Task: estimate the r2SCAN result for a Ga atom (bonded to 4 O; 3.97 Å from the defect) (the higher in coupling of 2 such) at interstitial H (charge -1; as H on metal; nearest metals Zn at 1.6 Å, In at 1.8 Å, Ga at 2.5 Å, Zn at 3.0 Å and In at 3.2 Å) in amorphous InGaZnO4 (cooled at 270 K/ps) (remark: such values missed their lab check; a learned potential made the glass; usually not the lowest form at this charge).
Answer: nuclear quadrupole coupling constant C_Q of ⁷¹Ga 17.9 MHz and asymmetry parameter of the nuclear quadrupole interaction 0.71